Calculated properties

- PdSe2 (space group R-3m): r2SCAN+rVV10 reflectance at 450 nm 63 %, reflectance at 550 nm 58 %, reflectance at 633 nm 58 %, reflectance at 650 nm 58 %
- C2H12Cl2N8O10Sr (space group P-1): r2SCAN+rVV10 shifted to the HSE06 gap absorption threshold for vertical transitions at α = 1 μm⁻¹ 6.86 eV, calculated offset of the absorption onset above the band gap 0.43 eV, absorption threshold for vertical transitions at α = 10 μm⁻¹ 7.19 eV, α at 589 nm (direct transitions only) 0.00 per μm, ideal PCE at 0.5 μm absorber thickness (direct transitions only) 0.0 %